Formula & Symmetry & Case & Theory & Result \\
\hline
orthorhombic HfNiSi2 & Pmn2_1 & +2.25% biaxial strain in the (001) plane & GGA-PBE & N(E) within ~0.2 eV of E_F 0.299 states/eV per atom \\
ZrSnSe4 & P2/m & at 4 GPa & r2SCAN+rVV10 & N(E) within ~0.2 eV of E_F 0.153 states/eV per atom \\
trigonal TaMoS3Te & P3m1 & - & r2SCAN+rVV10 & N(E) within ~0.2 eV of E_F 0.438 states/eV per atom \\
rhombohedral HfZrCN & R3m & - & GGA-PBE & N(E) within ~0.2 eV of E_F 0.250 states/eV per atom \\
orthorhombic AuZn2Sn2 & Ccc2 & - & r2SCAN+D3(BJ) & N(E) within ~0.2 eV of E_F 0.375 states/eV per atom \\
Si4CSn3 & Pm & +3% uniaxial strain along [010] & r²SCAN & N(E) within ~0.2 eV of E_F 0.128 states/eV per atom; strain energy per atom 5.754 meV atom⁻¹; applied uniaxial stress (σ > 0 for tension) 2.464 GPa \\
Zr2TiVSi4 & Pmm2 & at 12 GPa & GGA-PBEsol & N(E) within ~0.2 eV of E_F 0.487 states/eV per atom \\
hexagonal WSb & P-6m2 & at 10 GPa & GGA-PBEsol & N(E) within ~0.2 eV of E_F 0.856 states/eV per atom; mean magnitude of the group velocity on the Fermi surface 5.346 10⁵ m/s \\
W2CoB2 & Immm & - & GGA-PBE & N(E) within ~0.2 eV of E_F 0.478 states/eV per atom \\
tetragonal vanadium trialuminide & I4/mmm & on the lattice of NbAl3 & rSCAN & N(E) within ~0.2 eV of E_F 0.176 states/eV per atom; mean magnitude of the group velocity on the Fermi surface 2.165 10⁵ m/s \\
trigonal Ti2HfCN2 & P3m1 & - & TPSS & N(E) within ~0.2 eV of E_F 0.352 states/eV per atom \\
rhombohedral PbIn & R-3m & - & LDA & N(E) within ~0.2 eV of E_F 0.435 states/eV per atom; mean magnitude of the group velocity on the Fermi surface 12.50 10⁵ m/s \\